First-principles data

| crystal | case | theory | remark | result |
|---|---|---|---|---|
| a-HfO2 with 6.7 OH groups per nm² after chemisorption of Ru(PhEt)(Et-chd) at a surface O-H site to form O-Ru(PhEt)(Et-chd·H)* | reaction Ru(PhEt)(Et-chd·H)* + H2 → RuH(PhEt)(Et-chd·H)* + H* (with that H on an atom that held the fragment), 1.19 nm² cell, gas at 10 Pa | transition-state theory on rev-vdW-DF2//r2SCAN+rVV10 | not checked against measurements; a lower path may exist; one patch of a glass that a learned potential made; the precursor's own reaction is doubtful; the product can fall back, so it assumes a further step that takes 1 s; with estimated vibrations | log10(net TOF / s⁻¹) at 150 °C, without competing reactions -23.9; log10(net TOF / s⁻¹) at 250 °C, without competing reactions -21.4; log10(net TOF / s⁻¹) at 350 °C, without competing reactions -19.6; log10(net TOF / s⁻¹) at 450 °C, without competing reactions -18.4 |
| amorphous Si3N4 surface with 4.3 NH2 nm⁻² and 4.3 NH nm⁻² | bis(acetylacetonato)dicarbonylruthenium adsorbed, 2.33 nm² cell | transition-state theory on r2SCAN+rVV10 | not checked against measurements; one patch of a glass that a learned potential made; the slab has a lower form | Arrhenius activation energy E_a,des for desorption of the intact molecule, T = 250 °C 0.93 eV; log10 of the attempt frequency for molecular desorption in s⁻¹ at 250 °C 19.6; log10 k_des (k_des in s⁻¹) for desorption of the intact molecule at 150 °C 8.4; log10 k_des (k_des in s⁻¹) for desorption of the intact molecule at 250 °C 10.6; log10 k_des (k_des in s⁻¹) for desorption of the intact molecule at 350 °C 12.0; log10 k_des (k_des in s⁻¹) for desorption of the intact molecule at 450 °C 13.0 |
| a-SiO2 slab with 4.1 surface OH per nm² | reaction [C8H17O3P]H* + HfCp(NMe2)3 → [C8H17O3P]Hf(C5H5)(NMe2)2* + HNMe2 (HfCp(NMe2)3 = (cyclopentadienyl)tris(dimethylamido)hafnium) at a full inhibitor layer of octylphosphonic acid (bound by OctPO3H2 + OH* → PC8H18O3* + H2O; 4.1 per nm²), 1.45 nm² cell, gas at 10 Pa | transition-state theory on r2SCAN+rVV10 | not checked against measurements; from a constrained structure, not a true saddle; one patch of a glass that a learned potential made; the slab has a lower form; with estimated vibrations | Arrhenius activation energy referenced to the adsorbed state at 250 °C 4.56 eV; log10 of the first-order rate constant for reaction of the adsorbed species, in s⁻¹, at 250 °C -33.7; log10 γ (γ = reaction probability per collision) at 250 °C -47.3 |
| clean W(110) | full inhibitor layer of aniline (bound by aniline → C6H6N* + ½ H2), 1.48 nm² cell, 2.7 molecules per nm² | r2SCAN+rVV10 | - | average N-W distance in the surface bonds 2.21 Å; average C-W distance in the surface bonds 2.40 Å; average Bader partial charge of the largest surface-bound fragment of a molecule -1.49 e; dipole moment change per cell with respect to the uninhibited surface (positive end outward = positive) 1.51 e Å |